* wurtzite ZnS with Mg on 33.3% of the cation sites, stress-free, one quasi-random Zn32Mg16S48 cell: r²SCAN (remark: not checked against measurements) static dielectric constant perpendicular to c at fixed strain 7.60, εzz (static, z ∥ c) at constant strain 8.08, high-frequency dielectric constant perpendicular to the c axis 4.76, optical dielectric constant along the c-axis 4.85
* yttrium-doped wurtzite ZnO (4.17% of the cation sites) with 2.08% compensating cation vacancies, stress-free, one quasi-random Zn45Y2O48 cell: LDA (remark: not checked against measurements) static dielectric constant perpendicular to c at fixed strain 9.91, εzz (static, z ∥ c) at constant strain 10.64